DFT results

| Compound | Space group | System | Functional | Remark | Result |
|---|---|---|---|---|---|
| La2C3 | I-43d | r2SCAN structure | r²SCAN + Boltzmann transport with a constant relaxation time | this method missed its lab check on Hall coefficients for a constant mean free path | ordinary Hall coefficient R_0 in the weak-field limit at 295 K (negative for electron-like carriers) -6.06 ×10⁻¹⁰ m³/C |
| tetragonal Ca₂Au₂Pb | No. 127 | r2SCAN-relaxed structure | r²SCAN + Boltzmann transport with a constant mean free path | this method missed its lab check; the mean Hall coefficient's sign depends on the scattering that is assumed; the bands' parts of the mean Hall coefficient nearly cancel, so unequal scattering could change even its sign | ordinary Hall effect (OHE) coefficient in a weak a-axis magnetic field at 295 K (negative for electrons) -0.813 ×10⁻¹⁰ m³/C; low-field ordinary Hall coefficient R_H at 295 K for B ∥ c -0.699 ×10⁻¹⁰ m³/C; ordinary R_H at 295 K (low-field limit, directional average, negative if electron-like) -0.775 ×10⁻¹⁰ m³/C |
| InMo₆Se₈ Chevrel phase | - | r2SCAN-relaxed structure | LAK + Boltzmann transport with a constant mean free path | the same calculation in r2SCAN missed its lab check; a component's sign depends on the scattering that is assumed | ordinary Hall effect (OHE) coefficient in a weak a-axis magnetic field at 295 K (negative for electrons) 3.42 ×10⁻¹⁰ m³/C; low-field ordinary Hall coefficient R_H at 295 K for B ∥ c -3.91 ×10⁻¹⁰ m³/C; ordinary R_H at 295 K (low-field limit, directional average, negative if electron-like) 0.979 ×10⁻¹⁰ m³/C |
| cubic PtAg₃ | No. 221 | r2SCAN-relaxed structure | r²SCAN + SOC + Boltzmann transport with a constant relaxation time | the same calculation in r2SCAN missed its lab check on Hall coefficients for a constant mean free path | ordinary Hall coefficient R_0 in the weak-field limit at 295 K (negative for electron-like carriers) -1.62 ×10⁻¹⁰ m³/C |